Cu7Ni in Fm-3m, cubic | r2SCAN | ħω_ph at 50% of cumulative ρ(77 K) 18 meV
211 MAX phase AlNb2C | r2SCAN | ħω_ph at 50% of cumulative ρ(77 K) 21 meV
Ga12PdLu4 in Im-3m, cubic | r2SCAN | ħω_ph at 50% of cumulative ρ(77 K) 11 meV
AuLaSb2 in P4/nmm, tetragonal | r2SCAN | ħω_ph at 50% of cumulative ρ(77 K) 8.7 meV
ordered Zr0.25Ti0.75Sb0.5P0.5 in P3m1, trigonal | r2SCAN | ħω_ph at 50% of cumulative ρ(77 K) 22 meV
Zn2BaSi2 in I4/mmm, tetragonal | r2SCAN | ħω_ph at 50% of cumulative ρ(77 K) 12 meV
Sn2ZnLu in P4/nmm, tetragonal | r2SCAN | ħω_ph at 50% of cumulative ρ(77 K) 5.5 meV
1T-palladium ditelluride | PBEsol + spin-orbit coupling | ħω_ph at 50% of cumulative ρ(77 K) 11 meV